Computed values

1. RbSnCl$_3$(100) surface in P2$_1$/m, 5.5 Å slab: HSEsol E$_{vac}$ − E$_{VBM}$ 7.07 eV